We ran HSEsol on CsPb26Se26F [Fm-3m] and found that its formation energy from the elements is -0.7 eV/atom.
When Al1 B2 P3 [Cc] is calculated with r2SCAN, the formation energy from the elements is -0.4 eV/atom.
We ran r2SCAN on Ga1 Mo2 Si5 W1 [C2] and found that its formation energy from the elements is -0.3 eV/atom.
We ran r²SCAN+rVV10 on As32 Eu1 In30 Sn1 [P4̄3m] and found that its formation energy from the elements is -0.4 eV/atom.
We ran r²SCAN+rVV10 on Bi2Se3 [P21/m] and found that its formation energy from the elements is -0.4 eV/atom. Experimentally, Bi2Se3 (R-3m) has a formation enthalpy of -33.5 kcal/mol (298 K, high-temperature calorimetry).
We ran r2SCAN on La3PdGa [Cmmm] and found that its formation energy from the elements is -0.6 eV/atom.
We ran r2SCAN on N32 Ni1 Si14 Tc1 [P1̄] and found that its formation energy from the elements is -0.5 eV/atom.
We ran r2SCAN on La1 Zr35 [P6̄m2] and found that its formation energy from the elements is 0.0 eV/atom.
We ran r²SCAN+rVV10 on NaTbMgZr2B5 [P-3m1] and found that its formation energy from the elements is -0.7 eV/atom.
When La1 O12 Sc1 W3 [P1̄] (without spin polarization) is calculated with r2SCAN, the formation energy from the elements is -2.8 eV/atom.
We ran HSE06 on tristrontium tungstate [P2₁/c] and found that its formation energy from the elements is -2.8 eV/atom.
We ran r2SCAN on Sr3Ag2As3 [Cmcm] and found that its formation energy from the elements is -1.0 eV/atom.
When Co7 Pt3 [C2/m] is calculated with r2SCAN, the formation energy from the elements is -0.1 eV/atom.
When BaCa4Pt2In [I4/mcm] is calculated with r2SCAN, the formation energy from the elements is -0.7 eV/atom.
We ran r²SCAN+rVV10 on Ba1 Ge1 Ru2 Sc4 [Cmcm] and found that its formation energy from the elements is -0.6 eV/atom.
We ran r2SCAN on Al2 As4 K1 S10 Tl1 [P1] and found that its formation energy from the elements is -0.6 eV/atom.
We ran HSE06 on Mn1 O2 Zn1 [I4̄2d] and found that its formation energy from the elements is -1.7 eV/atom.
When B8 Cd1 O14 Sr1 [Pm] is calculated with r2SCAN, the formation energy from the elements is -2.6 eV/atom.
When Be1 Cu1 P1 [F4̄3m] is calculated with HSEsol, the formation energy from the elements is -0.2 eV/atom.
We ran r2SCAN on gallium monoxide [R3̄] and found that its formation energy from the elements is -1.7 eV/atom.
We ran r²SCAN+U on Ni1 O8 P2 Ti1 [P2₁/c] and found that its formation energy from the elements is -2.5 eV/atom.
When Tl2HfO3 [Cmcm] is calculated with r²SCAN+rVV10, the formation energy from the elements is -2.1 eV/atom.
When Cs3 Cu3 Mg2 Te6 Zn1 [Imm2] is calculated with r2SCAN, the formation energy from the elements is -0.8 eV/atom.
When KNaLaInPb4 [P4/mmm] is calculated with r2SCAN, the formation energy from the elements is -0.4 eV/atom.